DFT results

titanium dihydride, slab cut parallel to the (101) plane, ca. 8 Å thick, outermost hydrogen exchanged for chlorine / DFT-LDA / near-Fermi-level density of states (DOS, window half-width ≈ 0.2 eV) 0.434 states/eV per atom
WMoTe4 (Pmma), sheet, 1 layer / rVV10 / computed minimum vertical band gap 1.023 eV
B2 ruthenium monoaluminide (110), 6.4 Å slab / GGA-PBEsol (remark: doubtful: it includes the strain energy of another functional's geometry) / surface energy per unit area 2.51 J/m²
ordered Sr0.5Ca0.5Br2 (11-20) (R-3m), 7.8 Å slab / HSE06@PBE / computed minimum vertical band gap 4.555 eV
SnGeS2Se2 (Pm), sheet, 2 layers / r2SCAN+D3(BJ) (remark: doubtful) / E_vac − E_VBM 6.45 eV
MoTiC (11-20) (P3m1), 6.0 Å slab / GGA-PBEsol / mean nearest-neighbour distance 2.036 Å / film thickness t from the outermost nuclear positions 4.486 Å / minimum distance between any two atoms 1.969 Å
3C-aluminium nitride (110), 4.7 Å slab / GGA-PBE / mean nearest-neighbour distance 1.836 Å / film thickness t from the outermost nuclear positions 3.128 Å / minimum distance between any two atoms 1.803 Å
ordered GaTe0.5Se0.5 (Cm), two-dimensional (2D) nanosheet, 2-layer-thick film / PBE+D3(BJ) / mean nearest-neighbour distance 2.508 Å / vertical distance between the top and bottom atoms 12.63 Å / average interlayer spacing 7.275 Å
Al4In4P4SbAs3 (Cm) / GGA-PBEsol / electron effective mass m* 0.08 mₑ
InAgAu3 (11-20) (P3m1), 4.6 Å slab / DFT-LDA / work function Φ 5.09 eV
ordered In0.5Al0.5N (100) (Pna21), 8.6 Å slab / HSE06@PBE / computed electronic band gap 2.07 eV [measured: In0.5Al0.5N (alloy, wurtzite, P63mc): optical gap = 2.56 eV (film, sputtered on sapphire, degenerate n-type 10^20-10^21 cm-3, Burstein-Moss shifted)]
CuPtHf2 (110) (P4/mmm), 9.4 Å slab / GGA-PBE / mean nearest-neighbour distance 2.736 Å / film thickness t from the outermost nuclear positions 7.085 Å / minimum distance between any two atoms 2.699 Å